{"formula": "sapphire (Al2O3)", "case": "N-vacancy pair (N_O–V_Al), charge -1, spin 1/2, about C1 symmetry, nucleus: Al with 6 O at 1.84 to 1.96 Å, 2.72 Å from the atom with the most spin", "xc": "r2SCAN on HSE06 geometries", "remark": "the isotropic part lacks core polarization", "isotropic ²⁷Al hyperfine coupling a [MHz]": 34.4, "axial ²⁷Al hyperfine coupling b (A∥ = a + 2b) [MHz]": 2.57}